With r2SCAN+rVV10, we obtain for HfCl4 adsorbed on a full inhibitor layer of phenol (bound by phenol + OH* → C6H5O* + H2O; 4.1 per nm²), less one molecule per cell, on OH-terminated amorphous SiO2 (4.1 OH nm⁻²) (1.45 nm² of surface per supercell) (remark: one patch of a glass that a learned potential made; the slab has a lower form) a d_min(Hf_molecule–C_inhibitor) of 3.69 angstrom, a precursor Hf height relative to the top of the undisturbed layer (highest heavy atom) of -0.1 angstrom and an adsorbate net charge from Bader analysis of -0.03 e.
With r2SCAN+rVV10, we obtain for HfCl4 adsorbed on a full inhibitor layer of aniline (bound by aniline + OH* → C6H6N* + H2O; 4.6 per nm²), less one molecule per cell, on hydroxylated monoclinic HfO2(-111), with 2.3 terminal OH and 2.3 bridging OH per nm² (1.31 nm² cell) a d_min(Hf_molecule–C_inhibitor) of 2.80 angstrom, a precursor Hf height relative to the top of the undisturbed layer (highest heavy atom) of 1.5 angstrom and an adsorbate net charge from Bader analysis of -0.08 e.